DFT results

When (benzene)(1,3-cyclohexadiene)ruthenium adsorbed on a full inhibitor layer of acetic acid (bound by AcOH → C2H3O2* + ½ H2; 5.6 per nm²) on pristine TiN(100) (10 Pa gas pressure, 1.78 nm² cell) is calculated with transition-state theory on optB88-vdW//r2SCAN+rVV10 (remark: not checked against measurements; with estimated vibrations), the log10 of the equilibrium fractional coverage by the intact molecule, ignoring reactions (250 °C) is -8.2.
We ran transition-state theory on optB88-vdW//r2SCAN+rVV10 on WF6 adsorbed on amorphous SiO$_{2}$ surface bearing 4.1 OH groups per nm² (10 Pa gas pressure, 1.45 nm² cell) (remark: not checked against measurements; one patch of a glass that a learned potential made; the slab has a lower form) and found that its log10 of the equilibrium fractional coverage by the intact molecule, ignoring reactions (250 °C) is -6.3.
We ran transition-state theory on ωB97M-V//r2SCAN+rVV10 on methoxo(methyl)bis(methylcyclopentadienyl)hafnium adsorbed on a full inhibitor layer of acetic acid (bound by AcOH + OH* → C2H3O2* + H2O; 6.7 per nm²), less one molecule per cell, on amorphous HfO$_{2}$ surface bearing 6.7 OH groups per nm² (10 Pa gas pressure, 1.19 nm² cell) (remark: not checked against measurements; one patch of a glass that a learned potential made; with estimated vibrations) and found that its log10 of the equilibrium fractional coverage by the intact molecule, ignoring reactions (250 °C) is -7.3.
We ran transition-state theory on rev-vdW-DF2//r2SCAN+rVV10 on bis(ethylbenzene)molybdenum adsorbed on a full inhibitor layer of aniline (bound by aniline → C6H6N* + ½ H2; 2.0 per nm²) on clean (110) facet of W (10 Pa gas pressure, 1.48 nm² cell) (remark: not checked against measurements; a structure isn't fully relaxed; with estimated vibrations) and found that its log10 of the equilibrium fractional coverage by the intact molecule, ignoring reactions (250 °C) is -5.7.
We ran transition-state theory on ωB97M-V//r2SCAN+rVV10 on 1,2-ethanedithiol adsorbed on a-Si$_{3}$N$_{4}$ with 4.3 NH$_{2}$/nm² and 4.3 NH/nm² (10 Pa gas pressure, 1.16 nm² cell) (remark: not checked against measurements; one patch of a glass that a learned potential made; the slab has a lower form) and found that its log10 of the equilibrium fractional coverage by the intact molecule, ignoring reactions (250 °C) is -5.3.
We ran transition-state theory on optB88-vdW//r2SCAN+rVV10 on bis(cyclopentadienyl)ruthenium adsorbed on a full inhibitor layer of butanethiol (bound by BuSH → C4H9S* + ½ H2; 6.1 per nm²) on clean (111) facet of Cu (10 Pa gas pressure, 1.48 nm² cell) (remark: not checked against measurements; with estimated vibrations) and found that its log10 of the equilibrium fractional coverage by the intact molecule, ignoring reactions (250 °C) is -8.2.
We ran transition-state theory on r2SCAN+rVV10 on tetrakis(dimethylamido)hafnium adsorbed on a full inhibitor layer of ethanol (bound by EtOH → C2H5O* + ½ H2; 5.7 per nm²), less one molecule per cell, on clean (0001) facet of Ru (10 Pa gas pressure, 1.57 nm² cell) (remark: not checked against measurements; the inhibitors move aside, over an unknown barrier; with estimated vibrations) and found that its log10 of the equilibrium fractional coverage by the intact molecule, ignoring reactions (250 °C) is -10.6.
When (cyclopentadienyl)trimethoxohafnium adsorbed on hydroxylated m-ZrO$_{2}$($\bar{1}$11) with 4.5 bridging OH/nm² (10 Pa gas pressure, 1.33 nm² cell) is calculated with transition-state theory on optB88-vdW//r2SCAN+rVV10 (remark: not checked against measurements; includes a rearrangement of the surface), the log10 of the equilibrium fractional coverage by the intact molecule, ignoring reactions (250 °C) is 0.0.
We ran transition-state theory on ωB97M-V//r2SCAN+rVV10 on PCl3 adsorbed on Si0.5Ge0.5(100)-(2×1), with one Cl on each dimer atom (1.22 nm² cell, gas at 10 Pa) (remark: not checked against measurements; one random arrangement of the alloy) and found that its log10 of the equilibrium fractional coverage by the intact molecule, ignoring reactions (250 °C) is -9.3.
When MoOCl4 adsorbed on a full inhibitor layer of 3-hexyne (bound by hexyne → C6H9* + ½ H2; 3.3 per nm²), less one molecule per cell, on clean (110) facet of Mo (10 Pa gas pressure, 1.54 nm² cell) is calculated with transition-state theory on rev-vdW-DF2//r2SCAN+rVV10 (remark: not checked against measurements; with estimated vibrations), the log10 of the equilibrium fractional coverage by the intact molecule, ignoring reactions (400 °C) is 0.0.
When dicarbonyl(methylcyclopentadienyl)(nitrosyl)molybdenum adsorbed on a full inhibitor layer of (dimethylamino)trimethylsilane (bound by SiMe3(NMe2) + H* → SiC3H9* + C2H7N; 2.7 per nm²), less one molecule per cell, on amorphous Al$_{2}$O$_{3}$ surface bearing 7.2 OH groups per nm² (10 Pa gas pressure, 1.11 nm² cell) is calculated with transition-state theory on r2SCAN+rVV10 (remark: not checked against measurements; one patch of a glass that a learned potential made; the slab has a lower form; with estimated vibrations), the log10 of the equilibrium fractional coverage by the intact molecule, ignoring reactions (250 °C) is -7.6.
We ran transition-state theory on r2SCAN+rVV10 on trimethylaluminium adsorbed on clean (0001) facet of Co (10 Pa gas pressure, 0.84 nm² cell) (remark: a lower, reacted state exists; the adsorbed molecule has a nearly broken bond) and found that its log10 of the equilibrium fractional coverage by the intact molecule, ignoring reactions (250 °C) is 0.0.
When HfCl4 adsorbed on a full inhibitor layer of ethanol (bound by EtOH + OH* → C2H5O* + H2O; 4.7 per nm²), less one molecule per cell, on amorphous Ta$_{2}$O$_{5}$ surface bearing 4.7 OH groups per nm² (10 Pa gas pressure, 1.27 nm² cell) is calculated with transition-state theory on r2SCAN+rVV10 (remark: not checked against measurements; one patch of a glass that a learned potential made; the slab has a lower form; with estimated vibrations), the log10 of the equilibrium fractional coverage by the intact molecule, ignoring reactions (250 °C) is -0.4.
When MoCl5 adsorbed on a full inhibitor layer of acetylacetone (enol) (bound by Hacac + OH* → C5H7O2* + H2O; 2.8 per nm²), less one molecule per cell, on native cobalt oxide, modelled as wurtzite CoO(0001) with 5.7 bridging OH/nm² (10 Pa gas pressure, 1.40 nm² cell) is calculated with transition-state theory on optB88-vdW//r2SCAN+rVV10 (remark: not checked against measurements; a surface atom is drawn up, over an unknown barrier; its electronic state is in doubt; this method nearly closes the oxide's gap; with estimated vibrations), the log10 of the equilibrium fractional coverage by the intact molecule, ignoring reactions (400 °C) is 0.0.
We ran transition-state theory on optB88-vdW//r2SCAN+rVV10 on tricarbonyl(trimethylenemethane)ruthenium adsorbed on a full inhibitor layer of butylphosphonic acid (bound by BuPO3H2 + OH* → PC4H10O3* + H2O; 5.6 per nm²), less one molecule per cell, on Cu$_{2}$O(100) with 5.6×10¹⁴ cm⁻² bridging OH (copper native oxide model) (10 Pa gas pressure, 1.43 nm² cell) (remark: not checked against measurements; the reference layer relaxed to a lower form; with estimated vibrations) and found that its log10 of the equilibrium fractional coverage by the intact molecule, ignoring reactions (250 °C) is -6.5.
We ran transition-state theory on ωB97M-V//r2SCAN+rVV10 on SiH4 adsorbed on Cl-capped silicon (100)-(2×1) surface, one Cl on each atom of the dimers (10 Pa gas pressure, 1.18 nm² cell) (remark: not checked against measurements) and found that its log10 of the equilibrium fractional coverage by the intact molecule, ignoring reactions (250 °C) is -8.1.